{"formula": "CH₃N₃O₂Se", "sg": "P-1", "case": "at the lattice parameters of CH₃N₃O₂S", "xc": "HSE06+D3", "remark": "doubtful", "reciprocal of the direction-averaged inverse hole effective mass [m₀]": 3.294}
{"formula": "scheelite lutetium niobate", "sg": "I4₁/a", "case": "(001)-plane biaxial strain: +2.4%, cell clamped out of plane", "xc": "HSE06", "remark": "doubtful", "reciprocal of the direction-averaged inverse hole effective mass [m₀]": 2.182}
{"formula": "ordered PbS₀.₂Te₀.₈", "sg": "R-3m", "xc": "PBEsol", "reciprocal of the direction-averaged inverse hole effective mass [m₀]": 0.109}
{"formula": "C₈H₁₂P₄", "sg": "P-1", "xc": "SCAN+rVV10", "remark": "doubtful", "reciprocal of the direction-averaged inverse hole effective mass [m₀]": 1.357}
{"formula": "In₃GaAl₂As₆", "sg": "Cm", "case": "(001)-plane biaxial strain: +2.4%, cell clamped out of plane", "xc": "r2SCAN", "reciprocal of the direction-averaged inverse hole effective mass [m₀]": 0.123, "median of the energy distribution of optical transitions [eV]": 3.820, "strain energy per atom [meV per atom]": 13.28, "avg. in-plane stress (+ = tension) [GPa]": 3.338}
{"formula": "Na₂PbSiSe₄", "sg": "I-42m", "xc": "rVV10", "remark": "doubtful", "reciprocal of the direction-averaged inverse hole effective mass [m₀]": 1.228}
{"formula": "K₃TaSeTe₃", "sg": "Cmc2₁", "case": "ordered Cm structure with 39% unlike-atom pairs", "xc": "PBEsol", "reciprocal of the direction-averaged inverse hole effective mass [m₀]": 0.693, "E − E(R3m ordering) [meV per atom]": 1.182}
{"formula": "Na₂Li₂ZrS₂O₂", "sg": "C2/m", "xc": "PBEsol", "reciprocal of the direction-averaged inverse hole effective mass [m₀]": 0.633}
{"formula": "ordered MgS₀.₂₅Se₀.₇₅", "sg": "Amm2", "case": "(001)-plane biaxial strain: +3.6%, cell clamped out of plane", "xc": "vdW-DF-cx", "reciprocal of the direction-averaged inverse hole effective mass [m₀]": 0.616}
{"formula": "moganite (silica)", "sg": "C2/c", "case": "(010)-plane biaxial strain: +1.6%, cell clamped out of plane", "xc": "PBEsol", "remark": "doubtful", "reciprocal of the direction-averaged inverse hole effective mass [m₀]": 3.484}
{"formula": "CsMg₃ZnPAs₂", "sg": "Pmm2", "xc": "LDA", "reciprocal of the direction-averaged inverse hole effective mass [m₀]": 0.391}
{"formula": "C₄H₉N₅", "sg": "C2/c", "case": "-1% biaxial strain parallel to (001)", "xc": "optB88-vdW", "reciprocal of the direction-averaged inverse hole effective mass [m₀]": 3.528, "strain energy per atom [meV per atom]": 0.229, "avg. in-plane stress (+ = tension) [GPa]": -0.452}
{"formula": "MgMnH₆", "sg": "P312", "xc": "HSE06", "remark": "not the ground state", "reciprocal of the direction-averaged inverse hole effective mass [m₀]": 0.785, "maximum atom-resolved spin moment [μ_B]": 3.227}
{"formula": "Ca2MnS3", "sg": "C2/m", "xc": "PBEsol", "remark": "doubtful", "reciprocal of the direction-averaged inverse hole effective mass [m₀]": 0.978}
{"formula": "KCuBi₂O₂S₂", "sg": "P-4m2", "xc": "r²SCAN+D3(BJ)", "reciprocal of the direction-averaged inverse hole effective mass [m₀]": 1.026}
{"formula": "Tl₂HgSnS₄", "sg": "C2", "case": "at the lattice parameters of Cs₂HgSnS₄", "xc": "LDA", "remark": "doubtful", "reciprocal of the direction-averaged inverse hole effective mass [m₀]": 1.022}
{"formula": "Pb3Hg2S4Se", "sg": "I-4m2", "xc": "LDA", "remark": "doubtful", "reciprocal of the direction-averaged inverse hole effective mass [m₀]": 0.786}
{"formula": "C₄H₇BrINTe₂", "sg": "Cc", "xc": "r²SCAN+SOC", "reciprocal of the direction-averaged inverse hole effective mass [m₀]": 2.394}
{"formula": "Cu₄Al₂InBS₈", "sg": "C2", "case": "(001)-plane biaxial strain: +1%, cell clamped out of plane", "xc": "TM", "reciprocal of the direction-averaged inverse hole effective mass [m₀]": 0.888}
{"formula": "WO₃ (tungsten trioxide)", "sg": "Pm-3m", "xc": "MN12-SX", "remark": "doubtful", "reciprocal of the direction-averaged inverse hole effective mass [m₀]": 1.594}
{"formula": "C₃H₁₂GaN", "sg": "R3m", "case": "P = 6 GPa", "xc": "HSE06+D3", "remark": "doubtful", "reciprocal of the direction-averaged inverse hole effective mass [m₀]": 1.267}
{"formula": "ordered Hf₀.₅Ti₀.₅O₂", "sg": "P-42₁m", "case": "(001)-plane biaxial strain: +1%, cell clamped out of plane", "xc": "r2SCAN", "reciprocal of the direction-averaged inverse hole effective mass [m₀]": 2.433}
{"formula": "B₂AsSb", "sg": "R3m", "case": "at the lattice parameters of B₂PSb", "xc": "PBEsol", "reciprocal of the direction-averaged inverse hole effective mass [m₀]": 0.243, "modulus of rigidity (Hill average) [GPa]": 110.4, "polycrystalline Young's modulus (Hill) [GPa]": 268.5, "C11 [GPa]": 316.6, "C12 [GPa]": 82.59}
{"formula": "In₂CN₂O₂", "sg": "P6₃/mmc", "xc": "PBEsol", "remark": "doubtful", "reciprocal of the direction-averaged inverse hole effective mass [m₀]": 1.317}
{"formula": "BiIn₂FeO₆", "sg": "R3", "xc": "r2SCAN", "remark": "not the ground state", "reciprocal of the direction-averaged inverse hole effective mass [m₀]": 2.148, "modulus of rigidity (Hill average) [GPa]": 56.21, "polycrystalline Young's modulus (Hill) [GPa]": 151.4, "C11 [GPa]": 273.9, "C12 [GPa]": 152.7, "C13 [GPa]": 119.6}
{"formula": "C10H4Br4N2", "sg": "Cc", "case": "at 6 GPa", "xc": "LDA", "remark": "doubtful", "reciprocal of the direction-averaged inverse hole effective mass [m₀]": 4.205}
{"formula": "C₁₈H₁₂P₄", "sg": "P-1", "case": "P = 2 GPa", "xc": "LDA", "reciprocal of the direction-averaged inverse hole effective mass [m₀]": 0.748}
{"formula": "Lu₂S₃ (lutetium sulfide)", "sg": "R-3m", "xc": "PBEsol+D3", "reciprocal of the direction-averaged inverse hole effective mass [m₀]": 0.744}
{"formula": "ordered Sr₂CaSn₀.₅Ge₀.₅Te₄", "sg": "C2/m", "xc": "PBEsol", "remark": "doubtful", "reciprocal of the direction-averaged inverse hole effective mass [m₀]": 1.385}
{"formula": "C26H12S8", "sg": "P-1", "case": "at 1 GPa", "xc": "rVV10", "remark": "doubtful", "reciprocal of the direction-averaged inverse hole effective mass [m₀]": 0.926}
{"formula": "ordered Ge₀.₇₅Si₀.₂₅C", "sg": "P-6m2", "case": "[11-20] axis strained by +2%, remaining dimensions unchanged", "xc": "r²SCAN+rVV10", "reciprocal of the direction-averaged inverse hole effective mass [m₀]": 0.642, "strain energy per atom [meV per atom]": 8.849, "longitudinal stress in uniaxial tension (+) or compression (−) [GPa]": 9.364}
{"formula": "Na₂BiFeO₄", "sg": "P2/m", "case": "at the lattice parameters of Na₂TlFeO₄", "xc": "PBEsol", "reciprocal of the direction-averaged inverse hole effective mass [m₀]": 0.663, "maximum atom-resolved spin moment [μ_B]": 3.764}